| Crystal | Space group | Case | Method | Remark | Conduction-band effective mass [m0] |
|---|---|---|---|---|---|
| ZnCdMnNbO$_{6}$ | P1 | - | GGA-PBEsol | doubtful | 1.02 |
| SnSi3S4Te4 | P1 | - | r2SCAN+D3(BJ) | - | 1.01 |
| InSbSe | Pm | ultrathin sheet, layer count 2 | r2SCAN+D3(BJ) | - | 0.27 |
| CsK$_{3}$V$_{4}$N$_{8}$ | P$\bar{4}$m2 | - | OFR2 | - | 0.23 |
| Sr$_{2}$CaAsPO$_{8}$ | R3m | - | DFT-LDA | - | 0.47 |
| BaI$_{4}$ | P$\bar{1}$ | - | r2SCAN+D3(BJ)-ATM | doubtful | 1.85 |
| MgCdHg$_{3}$S$_{5}$ | R3m | - | PBEsol+D3 | doubtful: the gap is so narrow that the bands may be inverted | 0.05 |
| CsRbOsO$_{4}$ | I$\bar{4}$ | - | GGA-PBEsol | - | 3.00 |
| MgZn$_{7}$SeTe$_{7}$ | Pmm2 | - | r²SCAN | - | 0.13 |
| Rb$_{5}$AgAs$_{2}$ | R$\bar{3}$m | - | GGA-PBEsol | - | 0.17 |
| Sr$_{2}$SbAsO$_{6}$ | C2/m | - | HSE | - | 0.31 |
| BeCdZnTe3 | P3m1 | - | GGA-PBEsol | - | 0.11 |
| HfPt$_{2}$S$_{3}$Se$_{3}$ | Cm | ultrathin sheet, 1 monolayer | r2SCAN+D3(BJ) | - | 0.76 |
| WMo$_{2}$S$_{6}$ | Cm | - | HSE06+D3(BJ) | doubtful | 0.52 |
| NbOBr$_{2}$ | P$\bar{1}$ | - | TM | - | 0.84 |
| MgSnGeO3 | Cm | - | DFT-LDA | - | 0.59 |
| MgCd$_{2}$S$_{2}$Te | P3m1 | - | HISS+SOC | - | 0.20 |
| ZrSSe | Pmn2$_{1}$ | - | r2SCAN+D3(BJ) | - | 0.68 |
| Cd$_{6}$S$_{2}$Se$_{3}$Te | P31m | - | PBEsol+D3(BJ) | - | 0.07 |
| Cd4ZnTe5 | Cm | - | r2SCAN+SOC | - | 0.09 |
| InGa$_{3}$TeSe$_{3}$ | Cm | ultrathin sheet, layer count 2 | r2SCAN+D4 | - | 0.16 |
| SrAg2Te2 | I4/mmm | - | HSE | - | 0.23 |
| Hf$_{3}$TiS$_{4}$Se$_{4}$ | Pm | - | r2SCAN+rVV10 | doubtful | 0.62 |
| B$_{5}$As$_{3}$Sb$_{2}$ | C2 | - | HSE | - | 0.28 |
| RbHgBiBr$_{6}$ | P312 | - | GGA-PBEsol | - | 0.71 |
| InGa$_{5}$Se$_{5}$S | Cm | - | mBJ | doubtful | 0.21 |
| Pb$_{2}$HgS$_{3}$ | C2/m | - | HISS+SOC | - | 0.23 |
| ScAl$_{5}$N$_{6}$ | P31m | - | DFT-LDA | - | 0.97 |
| Rb2PdO2 | Immm | - | DFT-LDA | - | 1.97 |
| InAl$_{3}$Sb$_{2}$As$_{2}$ | P1 | - | GGA-PBEsol | - | 0.07 |
| Ba$_{7}$SrPb$_{2}$Te$_{10}$ | Amm2 | - | GGA-PBEsol | - | 0.19 |
| K$_{4}$ZnCdPbSn | Cm | - | EV93 | doubtful: the gap is so narrow that the bands may be inverted | 0.51 |